Simulation summary

Compound & System & Functional & Remark & Solute segregation energy to the lowest-energy site from a substitutional site in bulk W (negative if bound) [eV] \\
\hline
Ta impurity at the Sigma 3 (111) symmetric tilt boundary about [1-10] in bcc W & solute coverage of one atom per 0.70 nm² & RPBE & the same calculation in r2SCAN missed its lab check & -0.19 \\